Calculated properties

Compound & System & Theory & Remark & Thermochemical reaction threshold ΔE(0 K) [eV] \\
\hline
the gas-phase dissociative ionization e⁻ + TaO(OH)2 → Ta(OH)2⁺ + O + 2 e⁻ & - & CCSD(T)//ωB97X-D3(BJ) & not checked against measurements; a ground state's spin is unsure & 14.90 \\
gas-phase dissociative ionization e⁻ + Hf(NEt2) → Hf⁺ + NEt2 + 2 e⁻ & - & B2GP-PLYP-D3(BJ)//ωB97X-D3(BJ) & not checked against measurements; an atom's spin-orbit lowering may be too small & 10.51 \\
gas-phase dissociative ionization e⁻ + MoCpMe2 → MoCpMe⁺ + CH3 + 2 e⁻ & - & PBE0-D3(BJ)//ωB97X-D3(BJ) & not checked against measurements; a ground state's spin is unsure & 8.39 \\
gas-phase DEA reaction GeCl2(NH2) + e⁻ → GeCl(NH2) + Cl⁻ & - & CCSD(T)//ωB97X-D3(BJ) & not checked against measurements & -1.66 \\
gas-phase dissociative electron attachment e⁻ + MeNH2 → NHMe + H⁻ & parent molecule: methylamine & ωB97M-V//ωB97X-D3(BJ) & not checked against measurements & 3.42 \\
gas-phase dissociative ionization e⁻ + GaF3(thf) → GaF3⁺ + THF + 2 e⁻ & thf: tetrahydrofuran & ωB97M-V//ωB97X-D3(BJ) & not checked against measurements & 15.25 \\
gas-phase dissociative electron attachment e⁻ + GaH3(py) → GaH2(py)⁻ + H & py: pyridine & B2GP-PLYP-D3(BJ)//ωB97X-D3(BJ) & not checked against measurements; a ground state's spin is unsure & 2.86 \\
gas-phase dissociative electron attachment e⁻ + RuCp(CO)2 → Ru(CO)2 + Cp⁻ & - & r²SCAN-D4//ωB97X-D3(BJ) & not checked against measurements & 2.35 \\